Computed values

Task: estimate the hybrid DFT (HSE06) result for MnCl<sub>3</sub> (C2/c).
Answer: theoretical band gap 2.2 eV

Task: estimate the DFT (r2SCAN) result for Hf<sub>2</sub>ZrAu<sub>6</sub> (C2/m).
Answer: real permittivity ε′ at 633 nm 5.7 and optical dielectric constant (imaginary part, 633 nm) 18

Q: What does r2SCAN+U give for Ba<sub>2</sub>W<sub>3</sub>O<sub>10</sub> (C2/m)?
A: The electron DOS mass m<sub>de</sub> is 4.0 mₑ, the N<sub>C</sub> (300 K) is 2e+20 per cm³, the separation between the lowest conduction band and the next one of the same spin is 0.18 eV, the hole mass is 2.3 mₑ, the m<sub>dh</sub>* is 6.1 mₑ and the valence band effective density of states N<sub>v</sub> at 300 K is 3.8e+20 per cm³.

Q: What does DFT (r2SCAN) give for Fe<sub>4</sub>Pd<sub>3</sub>Pt (Pmma)?
A: The theoretical band gap is 0.0 eV.

Q: What does r2SCAN+rVV10 give for CsEuBrCl<sub>2</sub> (P4/mbm)?
A: The saturation magnetisation μ_0M_s is 0.46 T.

Task: estimate the r2SCAN+rVV10 shifted to the HSE06 gap result for CdZn4Te5 (P3m1).
Answer: refractive index n (λ → ∞) 2.71, ε<sub>∞</sub> 7.33, n at 589 nm 3.00, birefringence Δn at long wavelengths 0.040, birefringence at 589 nm 0.067 and direct absorption edge (α = 1 μm⁻¹) 2.11 eV

Q: What does DFT (r2SCAN) give for BaH<sub>4</sub>I<sub>2</sub>O<sub>10</sub>·2H<sub>2</sub>O (C2/c)?
A: The E<sub>hull</sub> is 48 meV per atom, the cohesive energy is 3.44 eV per atom, the crystal density is 4.09 g cm⁻³ and the energy of formation including the spin-orbit interaction is -0.938 eV per atom.

Task: estimate the DFT (r2SCAN) result for LaNiIn<sub>2</sub> (Cmcm).
Answer: n(La 5d) per atom summed over filled states 2.2, La 5d-band center vs. E<sub>F</sub> (occupied states) -2.13 eV, n(La 4f) per atom summed over filled states 0.2, La 4f-band center vs. E<sub>F</sub> (occupied states) -1.43 eV, n(Ni 3d) per atom summed over filled states 8.9 and Ni 3d-band center vs. E<sub>F</sub> (occupied states) -1.65 eV

Q: What does r2SCAN+rVV10 shifted to the HSE06 gap give for Np<sub>2</sub>H<sub>2</sub>I<sub>3</sub>Cl (P3m1)?
A: The refractive index n (λ → ∞) is 2.23, the ε<sub>∞</sub> is 4.96, the n at 589 nm is 2.34, the birefringence Δn at long wavelengths is 0.061, the birefringence at 589 nm is 0.101 and the direct absorption edge (α = 1 μm⁻¹) is 2.58 eV.

Task: estimate the DFT (r2SCAN) result for BaZn<sub>2</sub>As<sub>2</sub> (P-3m1).
Answer: absolute value of eQV_zz/h at the zinc nucleus 1.22 MHz, highest Zn NQR frequency 0.367 MHz, As-site V<sub>zz</sub> -3.68 ×10²¹ V/m², EFG asymmetry parameter η at the As site 0.00, absolute value of eQV_zz/h at the arsenic nucleus 27.7 MHz and highest As NQR frequency 13.8 MHz

Q: What does r2SCAN+rVV10 give for Na2Cr2TiTe6 (C2/m)?
A: The Cr atomic magnetic moment μ(Cr) is 3.14 μ_B and the Ti atomic magnetic moment μ(Ti) is 0.19 μ_B.

Q: What does r2SCAN+rVV10 give for InSnSe<sub>3</sub> (P-1)?
A: The 44 component of the elastic stiffness tensor in Voigt notation is 19.4 GPa, the 55 component of the elastic stiffness tensor in Voigt notation is 16.8 GPa, the 66 component of the elastic stiffness tensor in Voigt notation is 10.9 GPa, the 14 component of the elastic stiffness tensor in Voigt notation is -0.4 GPa, the 15 component of the elastic stiffness tensor in Voigt notation is 0.1 GPa and the 16 component of the elastic stiffness tensor in Voigt notation is -0.9 GPa.